DFT (r2SCAN) run on ordered Zr1.5Ti0.5PbN [P3m1] finished: shear modulus = 70 GPa, E = 178 GPa
r²SCAN+rVV10 run on Hg3TeSe2 [Cc] finished: shear modulus = 13 GPa, E = 35 GPa
DFT (r2SCAN) run on CuMn2S4 [Fd-3m] finished: shear modulus = 32 GPa, E = 85 GPa
DFT (r2SCAN) run on PrCuAl3 [I4mm] finished: shear modulus = 59 GPa, E = 146 GPa
r²SCAN+rVV10 run on In4SnSe8 [R3m] finished: shear modulus = 16 GPa, E = 44 GPa
DFT (r2SCAN) run on MgIn2N2 [R-3m] finished: shear modulus = 63 GPa, E = 160 GPa
r²SCAN+rVV10 run on SrMg5Bi4 [P-3m1] finished: shear modulus = 20 GPa, E = 51 GPa
DFT (r2SCAN) run on Ni3(O2)4 [R-3] finished: shear modulus = 82 GPa, E = 207 GPa
DFT (r2SCAN) run on K2Na2Gd4Nb2O13 [C2/c] finished: shear modulus = 47 GPa, E = 122 GPa
DFT (r2SCAN) run on ThNb2C2 [C2/c] finished: shear modulus = 56 GPa, E = 152 GPa
DFT (r2SCAN) run on FeCoB2 [Pmc21] finished: shear modulus = 155 GPa, E = 392 GPa
DFT (r2SCAN) run on CrTe5 [P2/m] finished: shear modulus = 14 GPa, E = 37 GPa
DFT (r2SCAN) run on MgSc6Si2S14 [P3] finished: shear modulus = 39 GPa, E = 98 GPa
DFT (r2SCAN) run on CaSc4O6 [Cmcm] finished: shear modulus = 82.9 GPa, E = 213 GPa
DFT (r2SCAN) run on PbHg2O4 [C2/m] finished: shear modulus = 33 GPa, E = 88 GPa
DFT (r2SCAN) run on Sc5Ge3 [P63/mcm] finished: shear modulus = 73 GPa, E = 172 GPa
DFT (r2SCAN) run on trisodium oxybromide (Na3OBr) [Pm-3m] finished: shear modulus = 25 GPa, E = 62 GPa
DFT (r2SCAN) run on zinc(II) sulfate (ZnSO4) [F-43m] finished: shear modulus = 10 GPa, E = 28 GPa
DFT (r2SCAN) run on Re3Fe [Pm-3m] finished: shear modulus = 155 GPa, E = 402 GPa
DFT (r2SCAN) run on K-phase YSiO2N [C2/c] finished: shear modulus = 69 GPa, E = 175 GPa
DFT (r2SCAN) run on LiCu2 [Fd-3m] finished: shear modulus = 40 GPa, E = 104 GPa
DFT (r2SCAN) run on Zr2Ni7 [C2/m] finished: shear modulus = 81 GPa, E = 213 GPa
r²SCAN+U run on Mo2O5 [I-4] finished: shear modulus = 56 GPa, E = 148 GPa
DFT (r2SCAN) run on RaAlSi5O2N7 [P1] finished: shear modulus = 99 GPa, E = 249 GPa